1. ordered In0.5Al0.5P (No. 115), Mo_{i} defect, each chemical potential set to the energy per atom of the pure element: r2SCAN with HSE06 band edges (remark: a lower state may be missing; not checked against measurements) E_form (E_F at midgap) 3.51 eV, equilibrium charge state for a mid-gap Fermi level 1 e
2. As dangling bond (backed by one As, one Ga and one In) with added SH near the interface of Al2O3 on As-terminated In0.5Ga0.5As(001), at a depth of 0.9 Å in In0.5Ga0.5As, measured from interface 1 between its upper As-terminated (001) face and Al2O3: DFT (r2SCAN) (remark: one site in one model; the carrier is trapped on other atoms nearby; the site was built around H, so may be tight; a lower structure may be missing; the passivant also bonds to other atoms; not checked against measurements) SH binding energy (positive = bound) vs. the free radical, charge state 0 before and after 2.24 eV
3. solid Re(Me)4O, crystal of discrete molecules packed in C2/c, 2 f.u. in the primitive cell: r2SCAN-D4//rev-vdW-DF2 (remark: the same calculation in rev-vdW-DF2 missed its lab check on differences between like compounds; melting and decomposition are ignored; this method overstates metal-organics' vapor pressures, on average over tenfold) log10 of the vapor pressure in Pa at -50 °C -1.2, log10 of the vapor pressure in Pa at 0 °C 1.7, log10 of the vapor pressure in Pa at 25 °C 2.8, log10 of the vapor pressure in Pa at 50 °C 3.7, sublimation temperature at 1 Torr vapor pressure 282 K
4. wurtzite gallium mononitride (No. 186), (Zn_{Ga} + Be_{i}) complex, charge +1, Cs symmetry, local vibrational mode: the 3rd highest of 7, in a phonon gap: DFT (r2SCAN) fraction of the mode's kinetic energy on an N atom 1.65 Å from the defect's Be (larger fraction of 2 such atoms) 0.26, fraction of the mode's kinetic energy on an N atom 1.65 Å from the defect's Be (smaller fraction of 2 such atoms) 0.25, fraction of the mode's kinetic energy on one N atom 1.75 Å from the defect Be atom 0.13, fractional contribution of the defect's beryllium atom to the kinetic energy of the mode 0.11, squared amplitude of the normalized mass-weighted eigenvector on a N atom close to the defect 0.07
5. protolytic cleavage of a ligand from RuCl4 by (CH3)2NNH2 yielding Ru(CH3N(CH3)NH)Cl3 and HCl in the gas phase: transition-state theory with Eckart tunneling on PW6B95-D3(BJ)//ωB97X-D3(BJ) (remark: the same calculation in ωB97M-V missed its lab check on rates; in ωB97M-V at 300 °C it's limited by collisions, so only an upper bound; a ground state's spin is unsure; overstated, as the saddle lies below the reactants) log₁₀[k_∞(100 °C)/(cm³ molec⁻¹ s⁻¹)] -9.5, log₁₀[k_∞(200 °C)/(cm³ molec⁻¹ s⁻¹)] -9.7, log₁₀[k_∞(300 °C)/(cm³ molec⁻¹ s⁻¹)] -10.3, log₁₀[k_∞(400 °C)/(cm³ molec⁻¹ s⁻¹)] -10.9
6. wurtzite AlN (P63mc), Hf on Al's site next to Hf on Al's site, charge -1, spin 1/2, about Cs symmetry: DD-PBE0 on HSE06 geometries combined contribution of all aluminum atoms to the net spin magnetisation 0.23 electrons, combined contribution of all hafnium atoms to the net spin magnetisation 0.50 electrons, combined contribution of all nitrogen atoms to the net spin magnetisation 0.27 electrons
7. clean InP(001)-2×4 with mixed dimers, reaction Sb2(g) → Sb2* (adsorption of a growth species), 2.77 nm² cell: r2SCAN+rVV10 (remark: a bond of the slab itself opens) shortest bond from the adsorbed Sb to the surface's In 2.74 Å
8. Si3N4 film on the Si(001) substrate, Si atom (bonded to 1 N at 1.82 Å and 2 Si at 2.36 to 2.45 Å; 3.2 Å from the defect's centre; 1.0 Å into the Si from the interface) at an N vacancy with added H (charge 0; 0.3 Å into the amorphous Si3N4 from the interface) in a stack: PBEsol ΔSCF on HSE06 geometries (remark: atoms' shifts narrowly missed their lab check; one small model of the interface; atoms move off their sites; the frozen core made Si's shifts 12% too large in test molecules) ΔBE(Si 2p) vs. the interior mean of defect-free Si 0.77 eV, initial-state part of ΔE_B(Si 2p) w.r.t. the mean E_B of interior sites in the Si with the defect absent 0.89 eV, total minus initial-state Si 2p binding energy shift, both relative to the interior average of the defect-free Si -0.12 eV
9. aluminum(III) oxide (No. 167), cleavage along the (01-11) plane, corundum-type structure, a corrugated cut whose sides interlock by 0.44 Å, with O outermost on both sides: HSE06 on r2SCAN geometries (remark: not checked against measurements; may depend on the slab's thickness) ideal work of separation to form two surfaces relaxed with (1×1) periodicity 4.27 J/m2
10. tetragonal strontium titanium trioxide, Hg_{Ti} defect, charge -1, spin 1/2, about C1 symmetry, nucleus: O with 1 Ti at 1.76 Å, 1 Hg at 2.26 Å and 3 Sr at 2.48 to 2.88 Å, 2.26 Å from the atom with the most spin: hybrid DFT (HSE06) (remark: this charge is never the stable one; some of the distortion may be the host's own) principal component of A(¹⁷O) with the smallest absolute value 8.98 MHz, intermediate-magnitude principal value of the ¹⁷O hyperfine tensor 9.14 MHz, ¹⁷O HFC principal value A_ii (greatest in magnitude) 10.4 MHz, core-polarization contribution to the ¹⁷O isotropic hyperfine coupling constant -0.56 MHz
11. HfF4(-111), ligand transfer F* + AlCl(CH3)2 → Cl* + AlF(CH3)2, which hands Cl to a top Hf atom (originally bonded to 6 F), 1.78 nm² cell: r2SCAN+rVV10 new Cl–Hf bond length in the product 2.31 Å
12. amorphous In-Ga oxide (In:Ga = 1:5), Ga atom (bonded to 5 O at 1.83 to 2.19 Å), defect-free, quenched sample 3: r2SCAN with semicore states (remark: such values missed their lab check; a learned potential made the glass) gallium-71 quadrupolar coupling C_Q 19.5 MHz